Q: What does r2SCAN give for Pd diffusion in fcc Cu (bulk) (remark: this method missed its lab check)?
A: The energy of the substitutional Pd above the most stable state of Pd there is 0.00 eV and the energy of the pair of substitutional Pd and a vacancy on Cu sites above the most stable state of Pd there is 1.12 eV.